First-principles data

Within r2SCAN meta-GGA, the (010) surface of Y3Pd [Pnma] (ending in Y over YPd) is found to have a tensile surface stress averaged over directions of 0.4 N/m.

Within r2SCAN meta-GGA, the (011) surface of Co5Ga6 [Immm] (ending in Ga over Co and Ga) is found to have a tensile surface stress averaged over directions of 1.0 N/m.

a CrPS4(111) slab [C2/m] (outermost layer S, subsurface S and Cr) was studied in r²SCAN+rVV10, where its tensile surface stress averaged over directions equals 0.2 N/m.

Within r²SCAN+U, the (10-2) facet of angelellite (As2Fe4O11) (outermost layer O, subsurface O and O) is found to have a tensile surface stress averaged over directions of 2.4 N/m.

Within r2SCAN meta-GGA, the (110) surface of Ni8Ir [I4/mmm] (ending in 3 Ni over Ni2Ir) is found to have a tensile surface stress averaged over directions of 1.1 N/m.

a H2KO2P(110) slab [C2/c] (outermost layer H, subsurface HPO) was studied in r2SCAN meta-GGA, where its tensile surface stress averaged over directions equals 0.0 N/m.

a MoSi2-type Al2Fe(110) slab (outermost layer Al2Fe, subsurface Al2Fe) was studied in r2SCAN meta-GGA, where its tensile surface stress averaged over directions equals 1.4 N/m.

Within r2SCAN meta-GGA, a CoLaSb2(101) slab [P4/nmm] (outermost layer Sb, subsurface CoSb) is found to have a tensile surface stress averaged over directions of 0.8 N/m.

Within r2SCAN meta-GGA, the (100) surface of LiBeP [P4/nmm] (ending in LiBeP over LiBeP) is found to have a tensile surface stress averaged over directions of 0.3 N/m.

Within r²SCAN+rVV10, a C26H28CdN4O8(010) slab [P-1] (outermost layer H, subsurface a half-occupied layer of H, CH, C2ON, CH (out of CH2), H (out of CH2), C, C, C, C, H, a half-occupied layer of H, CN and H) is found to have a tensile surface stress averaged over directions of 0.0 N/m.

Within r2SCAN meta-GGA, an As2BaCuNi(001) slab [I-4m2] (outermost layer a half-occupied layer of Ba, subsurface As) is found to have a tensile surface stress averaged over directions of 0.5 N/m.

The (101) surface of Ti4NiIr3 [I4/mmm] (ending in half a plane of Ni over Ti) was studied in r2SCAN meta-GGA, where its tensile surface stress averaged over directions equals 3.7 N/m.

Within r²SCAN+U, the (100) surface of Sr2TiMoO6 [C2/m] (ending in 2 O over Sr2TiMoO2) is found to have a tensile surface stress averaged over directions of 0.2 N/m.

Within r2SCAN meta-GGA, a Gd2InNi2(110) slab [Cmmm] (outermost layer a half-occupied layer of In, subsurface Ni) is found to have a tensile surface stress averaged over directions of 0.9 N/m.

a Cu4NaSb2(10-11) slab [R-3m] (outermost layer Cu, subsurface Sb) was studied in r2SCAN meta-GGA, where its tensile surface stress averaged over directions equals 1.2 N/m.

Within r2SCAN meta-GGA, the (100) surface of Ca2Fe2Ge2C [C2/m] (ending in half a plane of C over Ca) is found to have a tensile surface stress averaged over directions of 0.8 N/m.